First-principles data

Calculations on CuGeY in P6₃/mmc with r²SCAN yield a magnetization M of 0.00 Bohr magnetons per atom.
Calculations on Ag₅Al₅Y₂ in Pmmm with r²SCAN yield a magnetization M of 0.00 Bohr magnetons per atom.
Calculations on alpha-zirconium tungstate with r²SCAN yield a magnetization M of 0.00 Bohr magnetons per atom.
With r2SCAN+rVV10, we obtain for AsSSc in Pnma a magnetization M of 0.00 Bohr magnetons per atom.
Calculations on Hf₆IrN₄ in Cmcm with r²SCAN yield a magnetization M of 0.00 Bohr magnetons per atom.
With HSEsol, we obtain for Al₈Ga₇PbSb₁₆ in P1 a magnetization M of 0.00 Bohr magnetons per atom.
Calculations on Sc3InN2 in P63/mmc with r²SCAN yield a magnetization M of 0.00 Bohr magnetons per atom.
With LDA, we obtain for BiZr in Cmcm a magnetization M of 0.00 Bohr magnetons per atom.
With r²SCAN, we obtain for In3Ga5O12 in Ia-3d a magnetization M of 0.00 Bohr magnetons per atom.
With r²SCAN, we obtain for Hf(CN2)2 in Pbcn a magnetization M of 0.00 Bohr magnetons per atom.
With r2SCAN+rVV10, we obtain for silver ditungstate (Ag₂W₂O₇) in P-1 a magnetization M of 0.00 Bohr magnetons per atom.
With r²SCAN, we obtain for CoCrGa₂ in Fm-3m a magnetization M of 0.81 Bohr magnetons per atom.